LDA gives cesium hexachloropalladate(IV) (Cs₂PdCl₆) in Fm-3m, cubic a calculated smallest direct gap of 1.226 eV.
HSE06@PBE gives SnMgO₂ in P4/nmm, tetragonal a calculated smallest direct gap of 2.782 eV.
HSE06@PBE gives rock-salt CsCl in Fm-3m a calculated smallest direct gap of 6.210 eV. Measurements on CsCl (Pm-3m) find a band gap of 8.2 eV.
LDA gives Sn4Ge4Te9S3 in P1 (-3% uniaxial strain along [100]) a calculated smallest direct gap of 0.244 eV.
GFN1-xTB (tight binding) predicts that ordered Sn₀.₀₆₂₅Si₀.₄₃₇₅Ge₀.₅ in P-4m2, tetragonal (+4.5% shear strain between [001] and [100]) has a calculated smallest direct gap of 0.261 eV.
PBEsol+SOC predicts that Sc3AlN4 in Cmmm has a calculated smallest direct gap of 0.217 eV.
GGA-PBEsol predicts that InNbO4 in Cmmm (+2.4% biaxial strain in the (010) plane) has a calculated smallest direct gap of 1.868 eV.
GGA-PBE gives YGaN₂ in R-3m, rhombohedral a calculated smallest direct gap of 1.620 eV.
GGA-PBE gives InAlN2 in Pmmn a calculated smallest direct gap of 2.045 eV. Experimentally, Al0.5In0.5N (alloy, wurtzite, P63mc) has an optical gap of 2.56 eV (film, sputtered on sapphire, degenerate n-type 10^20-10^21 cm-3, Burstein-Moss shifted).
HSE06@PBE gives delta-HAlO₂ in Pnnm, orthorhombic a calculated smallest direct gap of 7.981 eV.
HSE06@PBE predicts that ordered In₀.₅Al₀.₅Sb in P-4m2, tetragonal (-0.75% biaxial strain in the (001) plane) has a calculated smallest direct gap of 0.897 eV.
GGA-PBE predicts that NaBaTiBiO₆ in F-43m, cubic has a calculated smallest direct gap of 0.705 eV.